Computed values

With r2SCAN+D3(BJ), we obtain for As<sub>Sb</sub> (site 4 of 4) in Sb<sub>4</sub>Te<sub>3</sub> in C2/m (1 in 24) (remark: doubtful) a lattice parameter c of 28.13 Å. With PET-OMat-S (machine-learned potential), we obtain for Rb<sub>2</sub>NiH<sub>4</sub> in I4/mmm a C<sub>44</sub> of 5.17 GPa, an isotropic Poisson ratio (VRH) of 0.292, a polycrystalline longitudinal sound velocity of 2.864 km s⁻¹, a polycrystalline transverse sound velocity of 1.552 km s⁻¹ and a Θ<sub>D</sub> (elastic) of 189.6 K. With OFR2, we obtain for BaAuIn2Ge in I4mm an average DOS within approximately ±0.2 eV of the Fermi level of 0.314 states/eV per atom. With GGA-PBEsol, we obtain for neutral Mo<sub>Mn</sub> in MoMnIr<sub>2</sub> in P4/mmm (32-atom cell) an average outward displacement of the defect's nearest neighbors of 0.029 Å and a largest atomic shift in the host crystal of 0.029 Å. Calculations on Y<sub>2</sub>Lu<sub>2</sub>As<sub>2</sub>SbBi in P2/m with BEEF-vdW (remark: doubtful: it includes the strain energy of another functional's geometry) yield an enthalpy of mixing ΔH<sub>mix</sub> from the P2/m end members Lu<sub>4</sub>As<sub>2</sub>SbBi and Y<sub>4</sub>As<sub>2</sub>SbBi of 2.567 meV atom⁻¹. With rMS-RPBEl, we obtain for ordered Ta<sub>1.5</sub>Nb<sub>1.5</sub>S<sub>4</sub> in Pm an average DOS within approximately ±0.4 eV of the Fermi level of 0.415 states/eV per atom. With HSE06, we obtain for Co<sub>2</sub>Al<sub>3</sub>Si in Fd-3m an average DOS within approximately ±0.4 eV of the Fermi level of 0.261 states/eV per atom. Calculations on the Sn(Bi) defect (site 2 of 2) in rhombohedral LaScBi2O6 in R3 (on 1 of 6 sublattice sites) with GGA-PBEsol yield a total spin moment per cell of 1 μB and a largest on-site spin moment of 0.161 μB. Calculations on the (001) surface of Ba3Ga2Si4 in C2/m (8.8 Å film) with r²SCAN yield an average DOS within approximately ±0.2 eV of the Fermi level of 0.254 states/eV per atom. With r²SCAN, we obtain for a neutral La vacancy (14-fold site) in La3GeN in C2/m (30-atom cell) an average DOS within approximately ±0.4 eV of the Fermi level of 0.667 states/eV per atom. With r2SCAN+SOC, we obtain for the LaYGa<sub>2</sub> (110) surface in P4/mmm (15.3 Å film) a work function φ of 3.21 eV. With HSE06, we obtain for the K<sub>3</sub>Cl<sub>2</sub>I (11-20) surface in P-3m1 (9.2 Å film) an electron affinity (EA) of 1.39 eV. Calculations on the Pb<sub>5</sub>S<sub>2</sub>SeTe<sub>2</sub> (010) surface in C2/m (6.5 Å film) with HISS yield an electron affinity (EA) of 4.13 eV. With r²SCAN, we obtain for the (100) surface of Ra2TeF2 in I4/mmm (8.9 Å film) an E<sub>vac</sub> − E<sub>VBM</sub> of 2.29 eV. With BEEF-vdW, we obtain for the BaIrIn<sub>2</sub> (001) surface in Cmcm (12.1 Å film) an average DOS within approximately ±0.2 eV of the Fermi level of 0.604 states/eV per atom. With LDA, we obtain for the KAg<sub>2</sub>VO<sub>4</sub> (100) surface in I-42m (5.8 Å film) an E<sub>vac</sub> − E<sub>VBM</sub> of 5.42 eV. Calculations on the Mg<sub>3</sub>PtAl<sub>3</sub>Ge<sub>2</sub> (10-10) surface in P-62m (11.7 Å film) with r²SCAN yield an average DOS within approximately ±0.2 eV of the Fermi level of 0.199 states/eV per atom. Calculations on the (110) surface of Ta2SnO6 in C2/m (3.5 Å film) with HSE06 (remark: doubtful: the cell's symmetry or starting geometry may have kept it from a lower structure) yield a computed E<sub>g</sub> (direct) of 3.708 eV. Calculations on BaMgGe in P2<sub>1</sub>3 with SevenNet-l3i5 (machine-learned potential) yield a polycrystalline shear modulus in the Voigt-Reuss-Hill approximation of 15.47 GPa, an E<sub>Hill</sub> of 39.88 GPa, a C<sub>11</sub> of 48.48 GPa, a C<sub>12</sub> of 22.95 GPa, a C<sub>44</sub> of 17.60 GPa and an isotropic Poisson ratio (VRH) of 0.289. Calculations on a (001) thin film of MgIn<sub>8</sub> (about 10 Å thick, with Al for the outermost In) with r²SCAN (remark: doubtful) yield an average DOS within approximately ±0.2 eV of the Fermi level of 0.359 states/eV per atom. Calculations on caesium hexachloroosmate (Cs<sub>2</sub>OsCl<sub>6</sub>) in Fm-3m with GGA-PBEsol yield an average DOS within approximately ±0.4 eV of the Fermi level of 0.459 states/eV per atom, a spin polarization near the Fermi level of -88.38 % and a largest on-site spin moment of 1.415 μB. Calculations on As<sub>Si</sub> (next to 4 C) in disilicon carbide (Si<sub>2</sub>C) in I-4m2 (1 in 20) with HSE06 yield an average DOS within approximately ±0.4 eV of the Fermi level of 0.110 states/eV per atom. Calculations on Sc<sub>3</sub>InO<sub>2</sub> in Pmmn with r²SCAN yield a unit-cell parameter a of 3.511 Å, a b-axis length of 10.64 Å and a lattice parameter c of 5.778 Å. With HSE06+D3, we obtain for a 2D sheet of In<sub>2</sub>S<sub>2</sub>Se in R-3m (2 layers) (remark: doubtful: the cells may differ in a second way, such as a distortion that only some of them made, so their differences needn't come from the stated change) an energy of cleavage of 0.12 J/m^2. Calculations on Hf<sub>5</sub>Te<sub>4</sub>Se<sub>4</sub> in C2/m with GGA-PBEsol yield a volume of 24.6 Å³/atom. Calculations on the Zr<sub>2</sub>CoGe<sub>2</sub> (010) surface in C2/m (7.9 Å film) with HSE06 (remark: doubtful: it includes the strain energy of another functional's geometry) yield a surface formation energy of 2.28 J/m^2. Calculations on RuCo<sub>5</sub>Cu<sub>2</sub> in P-6m2 with LDA yield an average DOS within approximately ±0.4 eV of the Fermi level of 1.128 states/eV per atom, a spin polarization near the Fermi level of -22.88 % and a largest on-site spin moment of 1.517 μB. With TM, we obtain for Ba<sub>2</sub>HfZrS<sub>6</sub> in P4mm a computed band gap of 0.68 eV. Calculations on a (110) film of TaRh2Al (about 10 Å thick, with In for the outermost Al) with r²SCAN (remark: doubtful) yield an average DOS within approximately ±0.2 eV of the Fermi level of 0.681 states/eV per atom. Calculations on neutral V<sub>Zn</sub> (site 2 of 3) in Sr<sub>2</sub>Zn<sub>4</sub>InAl<sub>3</sub> in P-4m2 (30-atom cell) with r²SCAN yield an average DOS within approximately ±0.4 eV of the Fermi level of 0.385 states/eV per atom. With GGA-PBEsol, we obtain for GaB<sub>4</sub>As<sub>4</sub>Sb in I-4 a directionally averaged hole effective mass (harmonic mean) of 0.266 m_e. Calculations on Ag<sub>Cu</sub> in CuAl<sub>5</sub> in P-3m1 (1 in 4) with GGA-PBEsol yield an average DOS within approximately ±0.4 eV of the Fermi level of 0.401 states/eV per atom.